Computed values

MgCdPI (space group P3m1), +0.5% biaxial strain in the (0001) plane | DFT-LDA (remark: without LO-TO splitting) | highest zone-center phonon frequency: 399 cm⁻¹
NiPd₂In (space group F-43m), at 2 GPa | PET-OMAD-S (machine-learned potential) | volume: 15 Å³ per atom
K₂PdBr₄ (space group P4/mmm), on the lattice of K2PdCl4 | HSE06@PBE | theoretical band gap: 2.3 eV
Al₂PAs (space group P3m1), +2% biaxial strain in the (0001) plane | GGA-PBE (remark: without LO-TO splitting) | highest zone-center phonon frequency: 397 cm⁻¹